Ba₄Pd₄SeTe₃ (space group Imm2, #44), biaxially strained by +3% in the (010) plane by PBEsol -> lowest optical phonon at the zone centre (negative if imaginary) 43.58 cm⁻¹
Y2LuAlO (space group P4/mmm), at 5 GPa by PBEsol -> lowest optical phonon at the zone centre (negative if imaginary) 125.8 cm⁻¹
MgSrZn (space group P4/nmm, #129) by HSE06 -> lowest optical phonon at the zone centre (negative if imaginary) 77.52 cm⁻¹
L12 MnNi₃ (space group Pm-3m, #221) by PET-OMat-S (machine-learned potential) -> lowest optical phonon at the zone centre (negative if imaginary) 211.1 cm⁻¹
Al₄Ti₅Zn (space group P4/mmm, #123) by PET-MAD-S 1.6 (machine-learned potential) -> lowest optical phonon at the zone centre (negative if imaginary) 80.33 cm⁻¹
CdSeTe₄Zn₄ (space group R3m, #160) by PBEsol -> lowest optical phonon at the zone centre (negative if imaginary) 25.49 cm⁻¹, mean lattice thermal conductivity at 300 K 4.485 W/(m K), lattice thermal conductivity across the c axis at 300 K 5.039 W/(m K), mean lattice thermal conductivity at 300 K with a single isotope of each element 4.585 W/(m K)
Te₂TlY (space group R3m, #160), using the TlBiTe₂ cell parameters by r2SCAN -> lowest optical phonon at the zone centre (negative if imaginary) 39.77 cm⁻¹
Al₄GaN₅ (space group Immm, #71), biaxially strained by -3.6% in the (001) plane by r2SCAN+D4 -> lowest optical phonon at the zone centre (negative if imaginary) 184.0 cm⁻¹, mean electronic relative permittivity 4.953, long-wavelength refractive index (mean over directions) 2.225